First-principles data

| Crystal | Space group | Case | Functional | Remark | Substitution energy [eV] |
|---|---|---|---|---|---|
| CdAl2SnO6 | P-3m1 | substitutional In impurity at the Cd site, sublattice concentration 1/4 | PBEsol | - | -2.6 |
| GaAlNP | Pmc21 | substitutional O impurity at the N site, sublattice concentration 1/8 | HSE06 | doubtful: it includes the strain energy of another functional's geometry | -1.7 |